| crystal | case | functional | remark | log10 k (Eyring, per bond, k in s⁻¹, 80 °C, 1 M etchant) |
|---|---|---|---|---|
| aqueous cleavage of the Si-Si bond of Si(OSiH3)2(SiH3)-SiH3 (a cluster model of silicon under its native oxide) by F⁻ | associative attack at 1 molar etchant, with 3 more water molecules included explicitly | PBE0-D3(BJ)/SMD//B3LYP-D4 | this method missed its lab check; the change with temperature is unreliable; B3LYP-D4 and ωB97M-V disagree, so the saddle may be misplaced | 0.6 |
| the aqueous cleavage of the Si-Si bond of SiH3-SiH3 (a cluster model of silicon) by F⁻ | 2 further explicit waters, etchant at 1 mol/L, associative path | ωB97M-V/C-PCM//B3LYP-D4 | this method missed its lab check; the change with temperature is unreliable; rough, as its top isn't a saddle | 1.8 |